Calculated properties

Calculations on a neutral Ca vacancy in C15 CaAl2 in Fd-3m, cubic (Ca-rich limit, 24-atom supercell) with PBE+D3(BJ) (remark: doubtful: it includes the strain energy of another functional's geometry) yield a formation energy of 2.62 eV. Calculations on the (010) surface of TiSiO4 in Pmc21 (15.3 Å film) with LDA yield a VBM depth below vacuum of 6.53 eV. Calculations on Ge3SSeTe in P3m1, trigonal with LDA (remark: doubtful: it includes the strain energy of another functional's geometry) yield a ΔEf of -0.21 eV per atom. With LDA, we obtain for a neutral In vacancy in ScInAl2O6 in R3, rhombohedral (periodic cell with 40 atoms) a computed widest band gap in the vicinity of the Fermi level of 3.109 eV and a computed HOMO-LUMO gap of 0.000 eV. With PBE0@PBE, we obtain for an isolated sheet of HfPtSe4 a VBM depth below vacuum of 6.27 eV. Calculations on the (10-10) facet of 4H-SiC in P6_3mc, hexagonal (hydrogen-terminated film, 5.4 Å thick) with HSE06@PBE yield a computed band-gap energy of 4.20 eV. In experiments on bulk SiC (4H, P63mc), the band gap is 3.3 eV (indirect). Calculations on a Cr dopant on a Mo site (site 3 of 3) in Mo3VS7Se in P3m1, trigonal (16.7% Cr-doped) with r²SCAN+rVV10 yield a density of states within about 0.4 eV of the Fermi energy of 0.145 states/eV per atom, a DOS spin polarization near EF of -34.74 %, a total spin magnetic moment of the cell of 1.919 μB and a largest on-site spin moment of 0.998 μB. With LDA, we obtain for D022 TaAl3 in I4/mmm, tetragonal a density of states within about 0.2 eV of the Fermi energy of 0.154 states/eV per atom and an average band velocity magnitude at EF of 3.463 10⁵ m/s. With PBE, we obtain for a Si dopant on an As site (site 1 of 2) in Al5PAs2Sb2 in P1, triclinic (1 in every 6 substituted) a lattice parameter a of 4.115 Å, a b-axis length of 5.928 Å, a unit-cell edge length c of 11.02 Å, an average bond length at the dopant site (4 nearest neighbors) of 2.447 Å and a ΔV_atom/V_atom of -0.125 %. With LDA, we obtain for As substituting for Se (next to 1 Hf and 2 Ta) in a sheet of HfTaPtSe6 (1 in 18) an E_vac − EF of 4.87 eV. Calculations on CdZnTeSe in R3m, rhombohedral with PET-OMAD-S (machine-learned potential) yield a volume of 28.0 Å³/atom. With GLLB-SC, we obtain for InGa5P3As3 in P31m, trigonal a computed band-gap energy of 0.93 eV. With HSE06@PBE, we obtain for the (11-20) facet of SnGeSeTe in R3m, rhombohedral (thickness t = 6.4 Å) a VBM depth below vacuum of 5.00 eV. Calculations on the (001) facet of Au in Fm-3m, cubic (thickness t = 10.4 Å) with PBE yield a mean NN distance of 2.920 Å, a vertical distance between the film's topmost and bottommost nuclei of 8.252 Å and a shortest interatomic distance of 2.916 Å. With PBEsol, we obtain for CsRbNiF6 in F-43m a computed widest band gap in the vicinity of the Fermi level of 1.757 eV and a computed HOMO-LUMO gap of 1.757 eV. With PBEsol, we obtain for NbW3Ti2C6 in C2/m, monoclinic a ΔEf of -0.43 eV per atom. Calculations on a neutral Ga antisite on the Cd site (site 2 of 2) in LiCdGa2 in P2/m, monoclinic (periodic cell with 24 atoms) with PBE yield a density of states within about 0.4 eV of the Fermi energy of 0.340 states/eV per atom. With PW91, we obtain for a sheet of GeBiSbTe3Se (remark: doubtful: it includes the strain energy of another functional's geometry) a ΔE_mix vs. isostructural 2D GeBiSbTe4 and 2D GeBiSbSe4 of 3.412 meV per atom. Calculations on Ta2NbN3 in P-6m2, hexagonal with PBE yield a density of states within about 0.4 eV of the Fermi energy of 0.081 states/eV per atom. Calculations on an O dopant on a C site in TaMoC2 in P-6m2, hexagonal (1 in every 24 substituted) with PBE yield a density of states within about 0.4 eV of the Fermi energy of 0.460 states/eV per atom. With PBEsol, we obtain for a Mn dopant on a Cu site in Heusler ScCu2In (1 in every 16 substituted) an energy of substitution of 1.13 eV. With SevenNet-0 (machine-learned potential), we obtain for a neutral Mo antisite on the Ir site in Mo6IrPt in Pm-3, cubic (32-site supercell, all Δμ = 0 relative to the elemental phases) a formation energy of 0.36 eV. Calculations on Al2In2PAs2Sb in Cmmm, orthorhombic with LDA yield a computed band-gap energy of 0.00 eV. Calculations on the (111) facet of L12 NbRu3 (thickness t = 11.2 Å) with PBE yield an E_vac − EF of 4.64 eV. With PBE, we obtain for the (11-20) facet of SiGe3 in P3m1, trigonal (hydrogen-terminated film, 6.0 Å thick) a slab thickness between the outermost non-H nuclei of 3.979 Å and a minimum interatomic distance excluding H atoms of 2.413 Å. Calculations on HfZrO4 in Pmmn with CHGNet 0.3.0 (machine-learned potential) yield a volume of 11.5 Å³/atom. Calculations on fcc Pt with PBE yield a bulk modulus of 260 GPa. In experiments on it, the bulk modulus is 279 GPa. Calculations on the (100) surface of RhCuAl4 in I422 (12.0 Å film) with PBEsol yield a mean NN distance of 2.498 Å, a vertical distance between the film's topmost and bottommost nuclei of 10.43 Å and a shortest interatomic distance of 2.457 Å. With HSE06@PBE, we obtain for the (111) facet of SrH2 in Fm-3m, cubic (thickness t = 13.5 Å) a computed band-gap energy of 2.34 eV. Calculations on the (11-20) facet of ZnAl in R-3m, rhombohedral (thickness t = 4.3 Å) with PBE+D3 yield an E_vac − EF of 4.48 eV. Calculations on a C dopant on a N site in Mg4TiN4 in P-43m, cubic (25% C-doped) with PBEsol yield a total spin magnetic moment of the cell of 1 μB and a largest on-site spin moment of 0.217 μB. With BLYP, we obtain for a neutral Ir vacancy in half-Heusler IrMnSb (periodic cell with 24 atoms) a density of states within about 0.4 eV of the Fermi energy of 0.457 states/eV per atom, a DOS spin polarization near EF of 35.16 %, a total spin magnetic moment of the cell of 25.76 μB and a largest on-site spin moment of 3.689 μB.